Calculated properties

crystal, symmetry, case, functional, remark, result
MoNbS6V, "Cm, monoclinic", ε_biax = +2% in the (001) plane, PBEsol+DMFT, -, computed band gap 0.00 eV
Co4ScTi, "F-43m, cubic", same cell size and shape as ScHfCo4, SCAN+rVV10, doubtful, density of states within about 0.2 eV of the Fermi level 0.724 states/eV per atom; spin polarisation near the Fermi level -11.53 %; largest spin moment on one atom 1.294 μB
Rb2MnPbS4, I-42m, -, HSE06, not the ground state, highest zone-centre vibration of the computed cell 325.4 cm⁻¹; largest spin moment on one atom 4.516 μB
MoTaV2Ge2, P4mm, -, LAK, -, volume 15.4 Å³/atom
CaO6PtRh, "P312, trigonal", -, PBEsol, -, energy of formation -1.17 eV/atom
Cl2Cs2GeI2, "I4/mmm, tetragonal", -, PBEsol, -, energy of formation -1.41 eV/atom
Al2BeN4Si, "I-42m, tetragonal", -, HSE06+BSE, -, refractive index at 589 nm with excitons 2.186
AsBaMn2N, "I4mm, tetragonal", -, SevenNet-0 (machine-learned potential), -, energy of formation -0.52 eV/atom